Simulation summary

When Rb2SnF6 (P-3m1) is calculated with r²SCAN, the ion-clamped dielectric constant is 2.10, the lowest zone-center optical phonon frequency is 66 cm-1 and the highest phonon frequency at Γ with the non-analytical term correction is 589 cm-1.
We ran r2SCAN+rVV10 on Ta5Pb4Te2Se8 (R3m, no. 160) and found that its current spin polarization P (majority minus minority) is 0.0 %, its √⟨v_F²⟩ is 4.75 10⁵ m/s, its minimum plasma frequency over all directions is 1.15 eV, its resistivity × mean free path (ρλ) is 22.0 10⁻¹⁶ Ω m², its ρλ along the best axis is 15.5 10⁻¹⁶ Ω m² and its ρλ figure of merit along the least favorable axis is 134.1 10⁻¹⁶ Ω m².
When AuK3Ge4 (Pmmn, no. 59) is calculated with r²SCAN, the off-diagonal share of κ_lat at 300 K with the r2SCAN meta-GGA is 16 %, the κL anisotropy (max/min) at 300 K from the r²SCAN phonon BTE is 2.50, the lowest principal lattice thermal conductivity at 300 K from the phonon Boltzmann equation with r2SCAN force constants is 0.44 W/mK, the mean relative phonon linewidth at 300 K (r2SCAN) is 6.6 %, the r2SCAN-BTE phonon thermal conductivity at 300 K, maximised over all directions is 1.11 W/mK and the phonon MFP at 50% of cumulative κL at 300 K from the Boltzmann transport equation with r2SCAN is 15.3 nm.
We ran r²SCAN on UNd2O6 (Immm, no. 71) (remark: without LO-TO splitting) and found that its highest phonon wavenumber at q = 0 (without LO–TO splitting) is 641 cm-1.
We ran r²SCAN on rocksalt SnSb (Fm-3m, no. 225) and found that its intermediate-to-maximum principal plasma frequency ratio is 1.
We ran r2SCAN+rVV10 on ThLi2KP2 (P-3m1, no. 164) and found that its calculated density is 3.57 g cm⁻³, its energy relative to competing phases is 72 meV atom⁻¹, its E_coh is 3.88 eV atom⁻¹ and its total density of states (TDOS) at EF is 0.31 per eV per atom.
Experimentally, Sn (A5, I41/amd) has a density of 7.3 g/cm³ (298 K). Experimentally, Sn (I41/amd) has a cohesive energy of 301.2 kJ/mol, or 3.122 eV per atom (bulk heat of sublimation). We ran r²SCAN on Sn (Fm-3m, no. 225) (no spin) and found that its calculated density is 7.21 g cm⁻³, its E_coh is 3.01 eV atom⁻¹ and its total density of states (TDOS) at EF is 0.511 per eV per atom.
When Sr2AsCl (R-3m, no. 166) is calculated with G0W0 with spin-orbit coupling, the calculated VBM–CBM gap is 2.5 eV.